{"compound": "HfGeO₄", "space_group": "P-4m2, tetragonal", "system": "constrained to the HfZrO₄ lattice", "method": "GW (G₀W₀@PBE)", "calculated smallest direct gap [eV]": 0.906}